First-principles data

BeSeO in P213 by r2SCAN (remark: doubtful: the cell and its end members may not have kept one structure) -> mixing enthalpy with respect to Pa-3 BeO2 and Pa-3 BeSe2 208.8 meV atom⁻¹